crystal; space group; case; theory; remark; result
S2SeTe3Zn6; P1, No. 1; -; GW (G₀W₀@r2SCAN); -; calculated band gap 2.42 eV
Be2Cd2SSe3; Cm, No. 8; fixed Be2Zn2Se3S cell; DFT-HSE06; -; calculated band gap 2.97 eV
Br5Fr2MoO; I4mm, No. 107; fixed Fr2MoOCl5 cell; HISS; -; calculated band gap 3.07 eV
AsBrSe; P63mc, No. 186; -; rev-vdW-DF2; doubtful; c-axis lattice thermal conductivity at room temperature 0.727 W/mK
CoInPt2; P4/mmm, No. 123; fixed Pt2AuIn cell; DFT-PBEsol; without LO-TO splitting; highest optical phonon frequency at Γ 161 cm^-1
As2La3Sb; P-3m1, No. 164; -; MACE-MPA-0 (machine-learned potential); -; "polycrystalline shear modulus in the Voigt-Reuss-Hill approximation 37.45 GPa; Hill-averaged Young's modulus 92.31 GPa; stiffness matrix element C11 102.4 GPa; stiffness matrix element C12 28.28 GPa; stiffness matrix element C13 39.78 GPa; stiffness matrix element C33 97.25 GPa"
Cd2Se3Te2Zn3; R3m, No. 160; +0.5% isotropic strain within the (11-20) plane; DFT-PBEsol; without LO-TO splitting; highest optical phonon frequency at Γ 225 cm^-1
As3Ga3In2Sb2; R3m, No. 160; -; DFT-PBEsol; -; V/N 27.2 Å³ per atom
BiScO3; R3c; -; rSCAN; -; E_form -2.61 eV per atom
AuBr3CsRb3; Amm2, No. 38; -; DFT-r2SCAN; doubtful; hole effective mass (harmonic mean over directions) 6.511 m₀
La2SnY; P4/mmm, No. 123; -; DFT-r2SCAN; -; "a-axis lattice constant 4.857 Å; unit-cell edge length c 5.206 Å; mass density 6.564 g/cm3; average nearest-neighbor distance ⟨d_NN⟩ 3.434 Å"
CdLa2O6V; R-3, No. 148; -; PBEsol+SOC; -; net magnetic moment μ 0.10 Bohr magnetons per atom
AuB3; P-6m2, No. 187; fixed IrB3 cell; r2SCAN+SOC; -; D(E) averaged from about 0.2 eV below to about 0.2 eV above E_F 0.054 states/eV per atom
Sr2ZnO3; Pnma; +1% biaxial strain in the (100) plane; DFT-r2SCAN; without LO-TO splitting; highest optical phonon frequency at Γ 532 cm^-1
Cd3Hg2Se2Te3; R3m, No. 160; -; Stillinger-Weber (force field); -; lowest optical-branch frequency at the BZ center (negative for an imaginary mode) 27.20 cm^-1
Na2AcYTe2S2; P2/m; -; DFT-HSE06; doubtful; hole effective mass (harmonic mean over directions) 0.542 m₀
Ba2LaSe6Ta; R-3, No. 148; -; DSH; -; calculated band gap 1.54 eV
Li3Zr3PdPt2Ga3; Imm2; -; evGW0@r2SCAN; -; calculated band gap 1.55 eV
Ge2O3; R-3, No. 148; -; HISS; -; calculated smallest valence-to-conduction band gap at the same k-point 5.101 eV
Ti3VCN; Imm2; -; DFT-HSE06; -; E_form -1.02 eV per atom
Co2Al2Si; P-3m1; -; DFT-HSE06; -; bulk modulus B_0 180 GPa
CoFe3Mn2; P4/mmm, No. 123; -; MACE-MPA-0 (machine-learned potential); -; "polycrystalline shear modulus in the Voigt-Reuss-Hill approximation 70.73 GPa; Hill-averaged Young's modulus 176.3 GPa; stiffness matrix element C11 249.1 GPa; stiffness matrix element C12 -10.22 GPa; stiffness matrix element C13 97.82 GPa; stiffness matrix element C33 180.6 GPa"
Cl2IPZn3; Pm, No. 6; -; PBEsol+D3(BJ); -; V/N 24.4 Å³ per atom
Ni5PdTi2; C222, No. 21; -; DFT-r2SCAN; -; "D(E) averaged from about 0.4 eV below to about 0.4 eV above E_F 0.890 states/eV per atom; highest zone-center phonon frequency of the computed cell 277.9 cm^-1; enthalpy of mixing ΔH_mix from the I4/mmm end members TiPd3 and TiNi3 31.59 meV per atom"